## InGeS3 (No. 12)
MACE-MPA-0+D3(BJ) (machine-learned potential) results
V/N: 23.0 Å³ per atom